monoclinic Mo₃S₃SeTe₂ (Cm), nanosheet, 2-layer | vdW-DF3-opt1 (remark: doubtful) | EA: 3.7 eV